First-principles data

[hybrid DFT (HSE06)] wurtzite ZnO co-doped with Na (8.33% of cation sites) and Al (8.33% of cation sites), cell and ions relaxed to zero stress, single Zn40Na4Al4O48 SQS cell (remark: not checked against measurements): longitudinal sound velocity v_33^D = 6.25 km s⁻¹
[LAK] T2-molybdenum borosilicide, after r2SCAN structural relaxation: ρ₀λ product along a (constant mean free path approximation) = 11.3 ×10⁻¹⁶ Ω m², c-axis ρ₀λ figure of merit in the constant-mean-free-path approximation = 8.55 ×10⁻¹⁶ Ω m², resistivity scaling figure of merit ρλ (constant-λ approximation, from orientation-averaged σ) = 10.2 ×10⁻¹⁶ Ω m²
[HSE06 on r2SCAN geometries] amorphous InGaZnO4, O atom (bonded to 2 In and 1 Ga; to 3 In and 1 Ga without the defect; 3.30 Å from the defect) at interstitial H (charge -1; as a hydroxyl; nearest metals Zn at 2.4 Å, Ga at 2.7 Å, In at 2.8 Å, In at 2.9 Å and Zn at 3.3 Å) (remark: such values missed their lab check; a learned potential made the glass; metals trap two of the electrons, and in HSE06 such forms are almost never as stable as charge +1; includes a lasting rearrangement of the glass): ¹⁷O quadrupole coupling C_Q (eQV_zz/h) = 4.32 MHz
[HSE06 ΔSCF on r2SCAN geometries] In-Ga-Zn oxide (amorphous, 5:1:3 metal atomic ratio), Zn atom (neighbours O at 1.94, 2.02 and 2.03 Å; H at 1.65 Å; nearest metal Zn at 2.87 Å; 1.65 Å from the defect) at interstitial H (charge -1; as H on metal; nearest metals Zn at 1.7 Å, In at 1.8 Å, Zn at 2.6 Å, Zn at 3.1 Å and Ga at 3.2 Å) (remark: not checked against measurements; a learned potential made the glass; usually not the lowest form at this charge; without the cell's charged background, about 0.2 eV higher per unit of positive charge): zinc 2p core-level binding energy minus its mean value in the film without defects = -0.07 eV
[DD-RSH-CAM] α-GeTe (R3m), Bi on Ge's site (remark: a further charge may be stable; this method missed its lab check): most positive stable charge state = 1 e, lower limit of the stable charge states = 0.00 e
[RPBE ΔSCF on r2SCAN+rVV10 geometries] (2×2)-O/Ru(0001) (0.25 ML, hcp hollow), surface Ru atom (bonded to H, O and 9 Ru; 1.1 Å below the adsorbate-free surface's top heavy atom; one of 2 alike) beside reacted HI (split into I (on Ru) and H (on Ru)), coverage = 0.99/nm2 (remark: its lab check passed, but had no case like this; other products may be lower): binding energy E_b of the ruthenium 3d5/2 level with respect to the Fermi energy after calibration to one experimental line = 280.07 eV, Ru 3d5/2 core-level shift with respect to the substrate line = 0.07 eV
[r2SCAN+rVV10] Ag_2 supported on non-terminated Si(100) with a p(2×2) buckled-dimer structure, putative global minimum, unreacted with the surface (remark: this method missed its lab check; may include a change of the surface itself): island binding energy per atom with respect to well-separated adatoms (> 0 if bound) = 0.09 eV, E_detach (one atom to an isolated adatom) = 0.19 eV, per-atom energy with the bulk metal as zero = 0.29 eV, cohesive energy per atom of the adsorbed cluster, including its bonding to the surface, vs. free atoms (positive = bound) = 2.88 eV
[HSE06 on r2SCAN geometries] amorphous In-Ga-Zn oxide (In:Ga:Zn = 2:2:1), O atom (bonded to 2 In and 1 Ga; 3.55 Å from the defect) at interstitial H (charge +1; as a hydroxyl; nearest metals Ga at 2.5 Å, Ga at 2.5 Å, In at 2.6 Å, Ga at 2.7 Å and In at 3.1 Å) (remark: such values missed their lab check; a learned potential made the glass): ¹⁷O quadrupole coupling C_Q (eQV_zz/h) = 6.18 MHz
[transition-state theory on HSE06-D3(BJ)//r2SCAN+rVV10] amorphous SiO2 with 4.1×10¹⁴ OH/cm², reaction O-H* + MoCl5 → O-MoCl4* + HCl at a full inhibitor layer of acetic acid (bound by AcOH + OH* → C2H3O2* + H2O; 3.4 per nm²), less one molecule per cell,, 1.45 nm² periodic slab, gas held at 10 Pa (remark: not checked against measurements; one patch of a glass that a learned potential made; the slab has a lower form; with estimated vibrations): log10 of the net rate per site in s⁻¹ at 250 °C, ignoring competing reactions = -1.8, log10 of the net rate per site in s⁻¹ at 400 °C, ignoring competing reactions = -1.6, log10 of the net rate per site in s⁻¹ at 550 °C, ignoring competing reactions = -1.4
[PBE0-D3(BJ)] gaseous Zr(OH): energy of the quartet relative to the doublet = 3.0 kJ/mol
[LAK on r2SCAN geometries] amorphous In-Zn-O with In:Zn = 5:1, O atom (bonded to 4 In at 2.06 to 2.24 Å), melt-quench model no. 2, without defects (remark: such values missed their lab check; a learned potential made the glass): ¹⁷O quadrupole coupling C_Q (eQV_zz/h) = 2.05 MHz
[r2SCAN-D4/SMD//B3LYP-D4] aqueous-phase reaction of HF2⁻ with SiF3-SiH3 (Si cluster model) that breaks the Si-Si bond, associative pathway, 3 additional explicit waters, etchant concentration 1 mol/L (remark: this method missed its lab check): Gibbs free energy barrier at 25 °C (largest rise from the reactants or any preceding minimum) = 52.2 kJ mol⁻¹, log10(k_Eyring/s⁻¹) per bond at 25 °C with 1 mol/L etchant = 3.6